| crystal | symmetry | method | remark | result |
|---|---|---|---|---|
| KAlGeO4 | I-4 | r2SCAN | - | static k value 5.5 |
| Mn2As2O7 | C2/m | PBEsol | not the ground state; without LO-TO splitting | top zone-centre optical mode 901 cm-1 |